First-principles data

* AgRhP2O8 (No. 12), +2% (001) biaxial strain: r2SCAN (remark: doubtful) DOS within ~0.4 eV of EF 0.437 states/eV per atom, energy relative to the unstrained structure 4.868 meV atom⁻¹